1. Ni on the Sc site at the Σ3 (112)[1-10] symmetric tilt GB in L1_2 Al3Sc, segregant areal density 1.22 nm^-2: r2SCAN + Landauer transport (remark: this method missed its lab check on pure metals' clean boundaries; may not be converged) increase in resistance-area product over the clean boundary 0.23 fΩ m², AR 2.01 fΩ m², average reflection probability R 53.0 %, Landauer conductance per unit cross-sectional area 0.2639 ×10¹⁵ S/m²
2. perovskite-phase CaTiO3 with 1 bismuth and 1 lithium co-substituted for calcium in every 8 formula units, min-energy config. found, stress = 0, SG Pm: r2SCAN+rVV10 (remark: not checked against measurements) effective CN of Bi atoms 7.7, largest Bi displacement magnitude u_max from ideal positions 0.36 Å, average distance from Li to its bonded neighbors 2.078 Å, shortest Li bond length 2.043 Å, effective CN of Li atoms 3.9, largest Li displacement magnitude u_max from ideal positions 0.65 Å
3. gaseous Si(NMe2)3(OiPr), name: tris(dimethylamino)(isopropoxy)silane: binary-encounter-Bethe (BEB) theory on G0W0 levels//ωB97X-D3(BJ) (remark: not checked against measurements) Maxwellian EII rate coefficient at kT_e = 2 eV 1.2e-15 m³/s, Maxwellian EII rate coefficient at kT_e = 3 eV 8.4e-15 m³/s, Maxwellian EII rate coefficient at kT_e = 5 eV 5.2e-14 m³/s, Maxwellian EII rate coefficient at kT_e = 10 eV 2.7e-13 m³/s
4. β-Si3N4(0001) surface with 6.0 NH2/nm² and 6.0 NH/nm², reaction N-SiH(NMe2)2* + NH3 + NH3 → N-SiH(NH2)(NMe2)* + HNMe2 + NH3 (co-reactant's ligand exchange; following N-H* + SiH(NMe2)3 → N-SiH(NMe2)2* + HNMe2; the grafted Si is bonded to one NH of the surface), lateral cell size 1.50 nm²: transition-state theory on HSE06-D3(BJ)//r2SCAN+rVV10 with a CCSD(T) cluster correction (remark: r2SCAN+rVV10 missed its lab check on barriers) decadic logarithm of the unimolecular rate constant (s⁻¹) for reaction of the adsorbed complex at 100 °C -13.8, decadic logarithm of the unimolecular rate constant (s⁻¹) for reaction of the adsorbed complex at 200 °C -9.0, decadic logarithm of the unimolecular rate constant (s⁻¹) for reaction of the adsorbed complex at 300 °C -5.9, decadic logarithm of the unimolecular rate constant (s⁻¹) for reaction of the adsorbed complex at 400 °C -3.7
5. layered hexagonal (held flat) GaN with In on 8.33% of the cation sites, clamped to the wurtzite phase's (0001) plane at -3% biaxial strain, one quasi-random Ga44In4N48 cell: r2SCAN+rVV10 (remark: not checked against measurements) ΔE vs. wurtzite film 687.4 meV per formula unit
6. the Σ3 (112)[1-10] symmetric tilt grain boundary in CsCl-type IrAl, pulled along its normal at 0 K with the lateral lattice held, 40-site bicrystal 4.2 Å across at its narrowest with boundaries 12 Å apart, 450 eV cutoff: PBEsol (remark: not checked against measurements; usually a few % past an instability) theoretical tensile strength from the maximum of the normal stress–strain curve 29.9 GPa
7. germanium (100)-(2×1) with a single iodine on each dimer atom, etch step (*Ge)2(*GeI)GeI + Br(g) → (*Ge)2GeIBr + *GeI• (Br• breaking the Ge-Ge dimer bond), A = 1.28 nm² per surface cell: r2SCAN+rVV10 (remark: this method missed its lab check on barriers; its electronic state is in doubt; semilocal DFT tends to lower or remove radicals' barriers; the etchant has already bound at the start; the saddle may be that of another motion) energy barrier referenced to an intermediate 0.25 eV
8. Ru-for-W substitution at the (103)[010] symmetric tilt grain boundary in WSi2 with the C11b structure, A = 1.00 nm² per solute: RPBE (remark: not checked against measurements) solute segregation energy to the energetically preferred site from a substitutional site in bulk WSi2 (negative if bound) -0.46 eV
9. AlSb (space group F-43m), W on Al's site, charge +1, 2 unpaired electrons: r2SCAN W–Sb distance to the 4 nearest Sb neighbors 2.67 Å, stretching force constant between tungsten and each of its 4 nearest antimony atoms 8.0 eV/Å²
10. added sulfur atom in amorphous TiSi, in one cell, at the highest saddle of the easiest endless path, with nearby atoms Ti 2.16, Si 2.33, Ti 2.42, Si 2.43, Ti 2.45 Å away, without zero-point energy: r2SCAN (remark: not checked against measurements; for H in metallic glasses such barriers are mostly above the measured ones; a learned potential made the glass) activation energy for permeation per atom relative to triplet S2 gas 0.67 eV
11. Si vacancy with 3 added H atoms near the Si2N2O/Si(001) interface, Si side of interface 1, d = 3.5 Å: HSE06 (remark: one site in one model; includes a wider rearrangement of the stack; not checked against measurements) energy gained on binding 3 isolated hydrogen atoms, Fermi level at the CBM of Si 9.82 eV
12. solid Pd(C11H5F6N2)(acac) (C11H5F6N2 has SMILES FC(F)(F)c1cc(C(F)(F)F)c(-c2ccccn2)[n-]1), molecular crystal, space group P-1, Z = 2 in the primitive cell: rev-vdW-DF2 (remark: this method missed its lab check on differences between like compounds; probably too high, as the crystal has no thermal expansion or disorder) solid-to-vapor entropy change at 1 bar and 298 K 247 J/(mol K)